Simulation summary

HSE06-D3(BJ)//r²SCAN+rVV10 with a CCSD(T) cluster correction run on α-cristobalite SiO2 (101) bearing 2.4 Me3SiO groups/nm² and 2.4 OH/nm², reaction O-H* + AlMe3 → O-AlMe2* + CH4 (first ligand exchange), computational cell spanning 1.63 nm^2 (remark: r2SCAN+rVV10 missed its lab check on barriers) finished: activation energy E_a measured from the adsorbed state = 0.67 eV, ΔE‡ relative to separated reactants = -0.32 eV, reverse barrier height measured from the adsorbed product state = 1.72 eV
BEEF-vdW on rev-vdW-DF2 geometries run on clean Al(111) single-crystal surface, ordered monolayer of the carboxylic acid C19H38O2 (R-COOH → RCOO* + ½ H2, R = octadecyl), areal density 4.84 nm⁻², 1-molecule supercell (remark: not checked against measurements; a thicker slab binds a little more weakly) finished: reaction energy per molecule relative to the uncoated surface and gas-phase molecules (negative = favorable) = -2.61 eV
DFT (r2SCAN) run on beta-Si3N4, H–Si defect pair (H(i)–Si(N)), N site with Si coordination number 3 and average bond distance 1.73 Å, supercell moment 0 μB for charge +2, 1 μB for charge +1, metastable atomic arrangement for charge +1 (remark: one charge is never the lowest (negative U); the pair isn't bound at some charges; such barriers missed their lab check, and real ones can be far lower) finished: classical electron-capture energy barrier from the crossing of the configuration-coordinate curves, initial charge +2 = 2.00 eV, non-radiative electron-capture barrier by Marcus theory, starting from charge state +2 = 0.46 eV, classical thermal barrier for hole capture from the 1D configuration-coordinate model, starting charge state +1 = 0.15 eV, Marcus-theory energy barrier to hole capture, initial charge +1 = 0.19 eV
harmonic transition-state theory on RPBE//rev-vdW-DF2 run on reaction Al(N(CH3)2)3* → Al(N(CH3)2)2* + N(CH3)2* on Al-terminated θ-CuAl2(001) precovered with 15.9 Al per nm², periodic surface cell of 1.83 square nanometres (remark: an adsorbed state may be short-lived; the surface itself rearranges; may be too fast, as any rise to the separated fragments isn't counted) finished: log10 of the forward rate constant in s⁻¹ at 200 °C = 9.0, log10 of the forward rate constant in s⁻¹ at 300 °C = 9.8, log10 of the forward rate constant in s⁻¹ at 400 °C = 10.3
DFT (r2SCAN) run on Al2 Pt1 [Fm-3m], O at a vacancy trap on the Pt sublattice (remark: not checked against measurements; the lowest interstitial has a host atom off its site, which may take a high barrier to reach; in the undisturbed crystal it would dissolve less, bind to vacancies more strongly and perhaps move faster) finished: log₁₀ c_v for 50% O trapping at 100 °C (c_v in vacancies per host atom) = -24.5, log₁₀ c_v for 50% O trapping at 400 °C (c_v in vacancies per host atom) = -13.6, log₁₀ c_v for 50% O trapping at 800 °C (c_v in vacancies per host atom) = -8.6
hybrid DFT (HSE06) run on zinc-blende GaP [F-43m], Rh on Ga's site, net spin 0 μB at charge +2 and 1 μB at charge +1 (remark: such values missed their lab check) finished: Franck–Condon shift d_FC in charge state +2, from the geometry of charge state +1 = 0.18 eV, mean number of phonons emitted (Huang–Rhys factor) on relaxing in charge state +2 from the charge +1 geometry = 9.8, effective phonon energy at charge +2, +2/+1 configuration coordinate = 17 meV, Franck–Condon shift d_FC in charge state +1, from the geometry of charge state +2 = 0.21 eV, mean number of phonons emitted (Huang–Rhys factor) on relaxing in charge state +1 from the charge +2 geometry = 10, effective phonon energy at charge +1, +2/+1 configuration coordinate = 18 meV
r²SCAN ΔSCF on r²SCAN+rVV10 geometries run on GaN(0001), with NH2 on three in four of the top Ga atoms and NH3 on the rest, C atom (in C5HF6O2, which has no bond to the surface; bonded to H and 2 C) of reacted hexafluoroacetylacetone (enol) (split into C5HF6O2 (with no bond to the surface) and H (on N)), coverage 0.95 per nm² (remark: its lab check passed, but had no case like this; the slab has an unscreened polarization field; the slab's own field lowers the top's lines by roughly 0.2 eV against the substrate's; other products may be lower) finished: C 1s binding energy (referenced to the vacuum level of the adsorbate-free surface, calibrated to one measured line) = 288.36 eV
DFT (r2SCAN) run on non-crystalline Ga-Zn oxide of metal composition Ga:Zn = 2:1, O atom (bonded to 1 Ga and 2 Zn; 3.58 Å from the defect) at interstitial H (charge +1; as a hydroxyl; nearest metals Ga at 2.4 Å, Zn at 2.5 Å, Ga at 2.6 Å, Ga at 3.0 Å and Ga at 3.1 Å) (remark: not checked against measurements; a learned potential made the glass; without the cell's charged background, about 0.2 eV higher per unit of positive charge; with the core hole its sign may differ) finished: O 1s XPS binding energy shift (initial-state approximation) referenced to the mean of all O sites in the defect-free film = -0.33 eV, defect-induced initial-state shift in the O 1s binding energy of the same atom = -0.10 eV
LAK on r²SCAN geometries run on amorphous mixed oxide of indium, gallium and zinc in the atomic proportions 1:3:2, O atom (bonded to 1 In and 3 Ga; to 1 In and 2 Ga without the defect; 3.54 Å from the defect) at an O vacancy holding two H (charge +2; as one H on metal and a hydroxyl; the missing O was bonded to 1 Ga and 3 Zn; nearest metals Zn at 1.8 Å, Zn at 1.9 Å, Ga at 2.2 Å, Zn at 2.9 Å and Ga at 3.3 Å) (remark: such values missed their lab check; a learned potential made the glass) finished: electric quadrupole coupling constant C_Q of the O-17 nucleus = 1.71 MHz
HSE06 on r²SCAN geometries run on amorphous mixed oxide of indium, gallium and zinc in the atomic proportions 1:2:1, Ga atom (bonded to 5 O; 3.95 Å from the defect) at an O vacancy holding one H (charge +1; as H on metal; the missing O was bonded to 1 In and 2 Ga; nearest metals Ga at 1.8 Å, Ga at 2.2 Å, In at 3.3 Å, In at 3.4 Å and Ga at 3.5 Å) (remark: such values missed their lab check; a learned potential made the glass) finished: NQCC C_Q for Ga-71 = 18.1 MHz
ωB97M-V//ωB97X-D3(BJ) run on initial complex of YCl3 with SiH(CH3)3 on the gas-phase ligand-exchange pathway to YHCl2 + SiCl(CH3)3, spin multiplicity 1 (remark: not checked against measurements) finished: enthalpy relative to the separated reactants at 298 K = -64.2 kJ mol⁻¹
HSE06-D3(BJ)//r²SCAN+rVV10 run on (100)-oriented LiF surface, ligand transfer F* + BF2Cl → Cl* + BF3, which hands Cl to a top Li atom (originally bonded to 5 F), in-plane supercell area: 1.18 nm2 (remark: not checked against measurements; the product has a lower form) finished: ΔE (separated reactants → separated products) = 1.18 eV, energy of the desorbed gaseous product relative to its adsorbed state = 1.00 eV
r²SCAN+rVV10 run on shorted metal-ferroelectric-metal structure of Pca2_1 Hf0.5Zr0.5O2(001) with W(110) as top and bottom electrodes, 8 cation planes thick, ordered alloy, bcc W strained to fit the film, abrupt single-domain model, polarization counted from cubic fluorite, with Pt in place of the metal of the electrode's first plane at its top interface, polarized toward the top interface, planes counted from the interface that the polarization points away from (remark: not checked against measurements; an electrode reconstructed) finished: out-of-plane polar cation–anion displacement in cation layer 2 = 0.33 angstrom, out-of-plane polar cation–anion displacement in cation layer 3 = 0.35 angstrom, out-of-plane polar cation–anion displacement in cation layer 4 = 0.35 angstrom, out-of-plane polar cation–anion displacement in cation layer 5 = 0.36 angstrom, out-of-plane polar cation–anion displacement in cation layer 6 = 0.37 angstrom, out-of-plane polar cation–anion displacement in cation layer 7 = 0.38 angstrom
LAK on r²SCAN geometries run on amorphous InGaZnO4 of low density (5.24 g/cm³), O atom (bonded to 1 Ga and 3 Zn; 3.52 Å from the defect) at an O vacancy with one H 3.7 Å away (charge -1; as H on metal; the missing O was bonded to 1 In and 2 Zn; the metals nearest to the vacant site are In at 1.7 Å, Zn at 1.8 Å, Zn at 1.9 Å, Zn at 2.5 Å and Zn at 3.2 Å) (remark: such values missed their lab check; a learned potential made the glass; metals trap two of the electrons, and in HSE06 such forms are almost never as stable as charge +1) finished: electric quadrupole coupling constant C_Q of the O-17 nucleus = -2.89 MHz
r²SCAN-D4/SMD//B3LYP-D4 with 12 explicit outer waters run on complex formation equilibrium [Ga(H2O)6]³⁺ + C4H13N3 ⇄ [Ga(C4H13N3)(H2O)3]³⁺ + 3 H2O in aqueous medium, ligand, in any protonation state: diethylenetriamine (remark: the same calculation in ωB97M-V/SMD missed its lab check; the method's mean absolute error on like measurements is 2.9 log units) finished: log10 of the association constant at 25 °C = 14.1
DD-PBE0 on HSE06 geometries run on cubic diamond (C), vacancy–Mg defect pair (VC–MgC), charge -2, spin 1, about D3d symmetry, nucleus: C with 4 C at 1.53 to 1.55 Å, 2.43 Å from the atom with the most spin, mean of 6 alike finished: isotropic HFCC for ¹³C = 6.30 MHz, dipolar ¹³C hyperfine coupling constant T (A∥ = a_iso + 2T) = 1.09 MHz, Voronoi spin population of the atom = 0.015 electrons
binary-encounter-Bethe (BEB) theory on Hartree-Fock orbitals with an ωB97M-V threshold run on gaseous Mg(NHMe)(NEtMe), name: (ethylmethylamido)(methylamido)magnesium (remark: not checked against measurements) finished: total EI cross section (8 eV) = 0.148 Å², total EI cross section (10 eV) = 0.835 Å², total EI cross section (12 eV) = 1.64 Å², total EI cross section (15 eV) = 3.37 Å², total EI cross section (20 eV) = 7.40 Å², total EI cross section (30 eV) = 13.2 Å²
DFT (PBEsol) run on bare Cu(110), band of the symmetric Cu-N stretch of N bonded to two C and two Cu (mixed with the motion of the slab's own bonds; one mode per cell) at the reacting site after the step SiMe3(NMe2) → SiMe3* + NMe2*, 1.1 nm² cell (remark: not checked against measurements; the product may have lower forms) finished: infrared band strength per cell for out-of-plane polarisation = 0.3 km/mol
DD-RSH-CAM run on GaAl7N8 [Cm], Re on Al's site, an ordered alloy, on the 4b site with 4 N neighbours at a mean 1.89 Å finished: nearest-neighbour Re–N distance, charge state -2 = 1.77 angstrom, distance of the Re atom from the lattice site, charge -2 = 0.62 angstrom
optB88-vdW//rev-vdW-DF2 run on reaction Ru(cymene)(tmm)* → Ru(cyclo[C(CH(CH3)2)CHCHC(CH2)CHCH])(tmm)* + H* on Ru(0001) precovered with 7.5 NH per nm², 1.59 nm² cell, cymene: p-cymene, tmm: trimethylenemethane (remark: the same calculation in rev-vdW-DF2 missed its lab check on clean surfaces' barriers; the layer has a lower arrangement that the search missed; any barrier to entering the layer is left out) finished: transition-state energy referenced to the vapour-phase reactant = -0.16 eV
one-shot HSE06 on r²SCAN+rVV10 orbitals and geometries run on a free-standing (011) film of 8 cation layers cut from polar orthorhombic (Pca21) HfO2, polar axis c, with 2 H2O taken up on each face and 1 × (H⁺ taken off on the positive face and H⁺ added on the negative face) per 37 Å² cell (remark: not checked against measurements; the bare film is only metastable; sensitive to the arrangement of H) finished: ionization potential change ΔI compared with the bare slab (bulk valence band top to vacuum level, both faces averaged) = 0.40 eV
rev-vdW-DF2 run on Ni(dmap)2 adsorbed on Al-terminated NiAl(100), dmap: 1-dimethylamino-2-propoxide (remark: a bond is so stretched that an adsorbate may be little more than its pieces) finished: nearest surface Al distance from adsorbate Ni = 2.31 angstrom, shortest bond between an Ni atom of the adsorbate and an Ni atom of the surface = 2.66 angstrom, nearest surface Al distance from adsorbate O = 1.79 angstrom, nearest surface Al distance from adsorbate N = 2.22 angstrom, C–C bond distance in the adsorbate = 1.53 angstrom, length of the longest C-O bond within the adsorbed species = 1.44 angstrom
DFT (r2SCAN) run on diamond cubic Si, Pt–Ga defect pair (PtSi–GaSi), q = -1 (remark: such values missed their lab check; the ground state's spin is unsure; one k-point can split like atoms by about 0.3 eV; the frozen core may make Si's shifts 10 to 20% too large) finished: initial-state Si 2p core-level binding-energy shift relative to the perfect crystal (single atom 2.8 Å from the defect center, lower value of the 2 inequivalent sites at that distance) = -0.18 eV, initial-state chemical shift of the silicon 2p binding energy, referenced to the perfect lattice, for the atom with the higher value of 2 distinct kinds lying 2.8 Å from the centre of the defect = -0.11 eV, initial-state Si 2p core-level binding-energy shift relative to the perfect crystal (single atom 3.0 Å from the defect center, lower value of the 2 inequivalent sites at that distance) = -0.88 eV, initial-state Si 2p core-level binding energy shift relative to the pristine crystal, averaged over 2 atoms at 3.0 Å from the defect center (higher value of 2 inequivalent site types at that distance) = -0.52 eV, initial-state Si 2p core-level binding energy shift relative to the pristine crystal for an atom 3.1 Å from the defect center = -0.66 eV, average change in silicon 2p binding energy from its perfect-crystal value for 2 atoms 3.9 Å from the defect center (initial-state approximation) = -0.18 eV
RPBE//rev-vdW-DF2 run on RuH(PF3) adsorbed on Al/Ru-terminated RuAl(110) (remark: the same calculation in rev-vdW-DF2 missed its lab check; a ligand is bound by another atom than usual) finished: formation energy w.r.t. Ru(s) + HF(g) + PH3(g) + H2(g) = -1.32 eV